DFT results

Q: What does DFT (r2SCAN) give for a neutral N interstitial in orthorhombic MoWSi₄ in Cmme (supercell of 36 atoms)?
A: The DOS within ~0.4 eV of E_F is 0.136 states/eV per atom.

Task: estimate the LAK result for TiNiSi4 in R-3m.
Answer: DOS within ~0.4 eV of E_F 0.326 states/eV per atom

Task: estimate the DFT (r2SCAN) result for Sn at the Al position (next to 10 Al and 2 Mo) in monoclinic Al₅Mo in C2/c (substitution level 1/30).
Answer: DOS within ~0.4 eV of E_F 0.269 states/eV per atom

Q: What does r²SCAN+rVV10 give for trigonal NbScS₂Se₂ in P3m1 (remark: doubtful)?
A: The DOS within ~0.4 eV of E_F is 0.715 states/eV per atom.

Q: What does vdW-DF2 give for a neutral Si monovacancy (next to 3 Pt, 5 Re and 1 Ru) in orthorhombic PtRuRe₂Si₂ in Pmn2₁ (supercell of 24 atoms)?
A: The DOS within ~0.4 eV of E_F is 0.584 states/eV per atom.

Task: estimate the SCAN result for HfTiB4 in P6/mmm.
Answer: DOS within ~0.4 eV of E_F 0.124 states/eV per atom

Q: What does SCAN give for orthorhombic NbBiTe₄ in Pmn2₁?
A: The DOS within ~0.4 eV of E_F is 0.423 states/eV per atom.

Q: What does DFT-PBEsol give for Pb substituting for Al in Ga2AlPSb2 in P3m1 (1 in 4)?
A: The DOS within ~0.4 eV of E_F is 0.130 states/eV per atom.

Task: estimate the DFT-PBEsol result for HfMoSi in Pnma.
Answer: DOS within ~0.4 eV of E_F 0.432 states/eV per atom

Q: What does DFT (LDA) give for O at the N position in tetragonal Zr₂N in P4₂/mnm (with 12.5% oxygen)?
A: The DOS within ~0.4 eV of E_F is 0.517 states/eV per atom.

Task: estimate the DFT (LDA) result for monoclinic AlAg₃Cu₂ in P2/m.
Answer: DOS within ~0.4 eV of E_F 0.296 states/eV per atom

Q: What does DFT-PBE give for Fe substituting for Ni (next to 2 Ge and 1 Si) in Sr2Ni2SiGe in Pmm2 (25% Fe)?
A: The DOS within ~0.4 eV of E_F is 0.776 states/eV per atom, the spin polarisation near the Fermi level is 3.62 %, the M_tot per cell is 1.433 Bohr magnetons and the maximum local spin moment is 2.399 Bohr magnetons.

Q: What does DFT-PBE give for C at the N position in TiN (substitution level 1/16)?
A: The DOS within ~0.4 eV of E_F is 0.395 states/eV per atom.

Q: What does DFT (LDA) give for N at the Se position in hexagonal WNbS₂Se₂ in P-6m2 (with 25% nitrogen)?
A: The DOS within ~0.4 eV of E_F is 0.260 states/eV per atom.

Task: estimate the DFT (r2SCAN) result for F substituting for O in CsO2 in I4/mmm (under -2% of biaxial strain in the (001) plane, 1 in 16).
Answer: DOS within ~0.4 eV of E_F 1.312 states/eV per atom

Task: estimate the SCAN result for tetragonal GaAlP₂ in P4/mmm.
Answer: DOS within ~0.4 eV of E_F 0.378 states/eV per atom